Computed values

Compound & Symmetry & System & Method & Remark & Result & observed \\
\hline
ordered Ta0.5Nb0.5O2 & I41, No. 80 & - & r2SCAN & - & net magnetization 0.0 μ_B/atom & - \\
ilmenite-type LiNbO3 & R-3, No. 148 & - & derived from HSE06, and from the study of self-trapping (r2SCAN, with the carrier's self-interaction removed), with any spin-orbit correction & - & calculated bandgap with any SOC correction, minus the depth of the hole polaron level 3.34 eV & - \\
yttrium indium oxide (Y3InO6) & Ia-3, No. 206 & - & DD-r2SCANH with spin-orbit coupling & - & DD-r2SCANH minimum direct gap minus fundamental gap 0.04 eV & - \\
mercury indium bromide (Hg2InBr) & Cmcm, No. 63 & (101) surface plane & r2SCAN+rVV10 & - & surface formation energy 0.3 J/m^2 & - \\
scandium molybdenum oxide (Sc6MoO12) & R-3, No. 148 & - & r2SCANh & - & net magnetization 0.0 μ_B/atom & - \\
scandium germanide (Sc4Ge3) & I-43d, No. 220 & - & r2SCAN+rVV10 & - & ΔHf -0.9 eV/atom & - \\
Cr1 Mg8 O32 P8 Sr3 & P-1, No. 2 & (101) surface plane & r2SCAN & - & surface formation energy 0.7 J/m^2 & - \\
K3P & P63/mmc & - & HSE06 & - & calculated Eg (direct) 0.96 eV & - \\
tetragonal Na3SbS4 & - & - & DD-RSH-CAM with spin-orbit coupling & - & calculated DD-RSH-CAM Eg(min. direct) − Eg(fundamental) 0.00 eV & - \\
strontium gallium nitride (Sr3GaN3) & P63/m, No. 176 & gap: HSE06, wavelength: 589, thickness: 500 & r2SCAN with independent particles and HSE06's gap & - & variation of the optical absorption onset with polarisation 0.51 eV; α(589 nm) 5.46 per μm; photovoltaic efficiency limit for an absorber thickness of 500 nm 21.6 %; independent-particle electronic dielectric constant 5.83 & - \\
L21 DyAg2In & - & - & r2SCAN & - & ΔHf -0.4 eV/atom & - \\
Sr2Pd4Zn5 & Fmmm & - & r2SCAN & - & shear modulus 32 GPa; Young modulus 85 GPa & - \\
nickel boride (Ni3B) & Pnma, No. 62 & - & r2SCAN & - & highest zone-centre vibrational wavenumber excluding the longitudinal-optical (LO) shift 653 cm-1 & - \\
Fe3Zn4 & P63/m & - & r2SCAN & - & compression modulus 127 GPa & - \\
Ga2 Si1 Te1 & I-42d, No. 122 & - & an optimally tuned hybrid (PBE-based, with a spin-orbit correction) & - & calculated Eg,dir − Eg,fund (OT hybrid functional) 0.13 eV & - \\
ZrCd7Sb16 & C2 & - & r2SCAN+rVV10 & - & net magnetization 0.0 μ_B/atom & - \\
molybdenum oxide (Mo2O3) & R-3c, No. 167 & (0001) surface plane & r2SCAN+U & - & H adsorption energy at an anion site 0.76 eV & - \\
YIrCu & Pnma & (001) surface & r2SCAN+rVV10 & - & workfunction 3.3 eV & - \\
Cs1 H1 N1 O2 P1 & R-3, No. 148 & - & r2SCAN & - & V/N 16 Å³ per atom & - \\
strontium zinc oxide (Sr6Zn2O) & P21/c, No. 14 & - & r2SCAN+rVV10 & - & compression modulus 23 GPa & - \\
calcium zinc hafnium oxide (Ca7ZnHf12O32) & Cm, No. 8 & - & r2SCAN & - & compression modulus 107 GPa & - \\
Sc5Sb2 & Cmcm & - & r2SCAN+rVV10 & - & degree of elongation of the equilibrium particle shape 1.01; flatness of the crystal's equilibrium form 1.12; Wulff-averaged surface energy 1.18 J/m^2; formation energy of a 5 nm nanoparticle -0.539 eV/atom; sphericity of the equilibrium crystal shape 0.91 & - \\
VO2(M1) & P21/c, No. 14 & - & r2SCAN+U & - & ΔHf -2.5 eV/atom & formation enthalpy = -718 kJ/mol (distorted TiO2 type) \\
Pd7Cd4Ga6 intermetallic & Im-3m, No. 229 & (111) surface plane & RPBE & on the Pd6Cd4Ga3 side of (111), next to Ga and Pd & dissociative adsorption barrier of gas-phase N2 (RPBE) 3.28 eV; DFT-RPBE transition state energy for dissociative chemisorption of N2 3.283 eV & - \\
B2 C6 Ca1 & Fmm2, No. 42 & (010) surface plane & r2SCAN & - & workfunction 2.5 eV & - \\
HgPdP2O7 & C2/c & (100) surface & r2SCAN & - & surface formation energy 0.5 J/m^2 & - \\
NbRh intermetallic & Pmma, No. 51 & - & r2SCAN & - & calculated bandgap energy 0.0 eV & band gap = 0 eV (B19, a metal, no gap) \\
cesium gallium selenide (Cs5Ga3Se7) & C2/m, No. 12 & - & r2SCAN+rVV10 & - & static relative permittivity εr screening a point charge 8.1 & - \\
Ti2PbC MAX phase & - & NSP calculation & r2SCAN & - & ΔHf -0.7 eV/atom & - \\
ErCu4Be intermetallic & P-6m2, No. 187 & (0001) surface plane & r2SCAN & - & surface formation energy 1.6 J/m^2 & - \\
Al1 As1 Se1 Zn1 & R3m, No. 160 & - & r2SCAN & - & compression modulus 70 GPa & - \\
copper titanium fluoride (CuTiF6) & P-1, No. 2 & (010) surface plane & HSE06, as a correction to r2SCAN+rVV10 & - & HSE06 ionization potential 10.03 eV; depth of the HSE06 conduction band minimum below the vacuum level 5.53 eV & - \\